GdMn3O12V4 [Im-3], Ni_{Mn}, 1 of 6 replaced; r2SCAN; substitution energy E_sub: 2.1 eV
MgZn2-type ScTc2, Zr_{Sc}, 1 of 12 replaced; PET-MAD-S 1.6 (machine-learned potential); substitution energy E_sub: -0.1 eV
Ba2O13Ti6 [C2/m], Y_{Ti} (site 3 of 3), 1 of 12 replaced; PET-OMAD-S (machine-learned potential); substitution energy E_sub: -0.6 eV
Ta3MoZn8 [P3m1], Ga substituting for Zn (site 1 of 4), 1 in 24; HSE06; substitution energy E_sub: -0.5 eV